First-principles data

With r²SCAN, we obtain for Fe-B-P glass (21 at.% B and 8 at.% P, balance Fe) (remark: a learned potential made the glass) a Young's modulus E of 161.850 GPa. Calculations on Fe-B-Ni glass (24 at.% B and 11 at.% Ni, balance Fe) with r²SCAN (remark: a learned potential made the glass) yield a Young's modulus E of 157.809 GPa. With r²SCAN, we obtain for Zr-Mo-Ni glass (39 at.% Mo and 11 at.% Ni, balance Zr) (remark: a learned potential made the glass) a Young's modulus E of 71.448 GPa. Calculations on amorphous Ni60Zr26Al14 with r²SCAN (remark: a learned potential made the glass; the density missed its lab check) yield a Young's modulus E of 101.399 GPa, a mean coordination by solid-angle shells of 11.953 and a mean bond length by solid-angle shells of 2.698 Å. Calculations on amorphous Fe73B18Ni9 with r²SCAN (remark: a learned potential made the glass) yield a Young's modulus E of 154.546 GPa. With r²SCAN, we obtain for Zr-Ni-Hf glass (30 at.% Ni and 17 at.% Hf, balance Zr) (remark: a learned potential made the glass) a Young's modulus E of 54.573 GPa. Calculations on amorphous Fe64B22Si14 with r²SCAN (remark: a learned potential made the glass) yield a Young's modulus E of 173.019 GPa. With r²SCAN, we obtain for W-Ti-Al glass (19 at.% Ti and 18 at.% Al, balance W) (remark: a learned potential made the glass; the density missed its lab check) a Young's modulus E of 147.664 GPa. Calculations on Fe-Co-B glass (32 at.% Co and 25 at.% B, balance Fe) with r²SCAN (remark: a learned potential made the glass) yield a Young's modulus E of 182.313 GPa. With r²SCAN, we obtain for amorphous Cu50Zr29Au11Si10 (remark: a learned potential made the glass; the density missed its lab check) a Young's modulus E of 91.804 GPa, a mean coordination by solid-angle shells of 11.823 and a mean bond length by solid-angle shells of 2.788 Å. Calculations on Fe-P-Ta glass (13 at.% P and 7 at.% Ta, balance Fe) with r²SCAN (remark: a learned potential made the glass) yield a Young's modulus E of 121.971 GPa. With r²SCAN, we obtain for amorphous Co71B29 (remark: a learned potential made the glass) a Young's modulus E of 181.179 GPa. With r²SCAN, we obtain for amorphous Fe76B14Zr10 (remark: a learned potential made the glass; the density missed its lab check) a Young's modulus E of 132.244 GPa, a mean coordination by solid-angle shells of 12.270 and a mean bond length by solid-angle shells of 2.572 Å. With r²SCAN, we obtain for Co-P glass (14 at.% P, balance Co) (remark: a learned potential made the glass) a Young's modulus E of 140.692 GPa.